Computed values

SrSn2Ge2 (P-3m1)
functional: GGA-PBEsol
room-temperature resistivity: 30.8 μΩ·cm

Ag4Ni (C2/m)
functional: EAM (force field)
highest Gamma-point phonon wavenumber of the calculated cell: 212.9 1/cm

Al6P2AsSb3 (P3m1), lattice fixed to that of Ga6P2AsSb3
functional: HSE
computed minimum direct band gap: 1.100 eV

ZnCd5Te6 (P31m)
functional: HSE
remark: doubtful: it includes the strain energy of another functional's geometry
ΔH_mix relative to ZnTe (P63mc) and CdTe (P63mc): 3.534 meV per atom